{"compound": "rupture of the Si-O bond between SiF3 and OAl(OH)3 in the monoanionic Al silicate cluster by HF in water", "system": "3 further explicit waters, etchant at 1 mol/L, associative path", "method": "ωB97M-V/C-PCM//B3LYP-D4", "remark": "this method missed its lab check; the change with temperature is unreliable; the metal has fewer neighbors than in many solids, so may react far more easily than its film; the metal may hold too few waters; forms with a further bridge, which can be much lower, were left out", "log10 of the Eyring rate per bond in s⁻¹ (80 °C, 1 mol/L of etchant)": 8.0}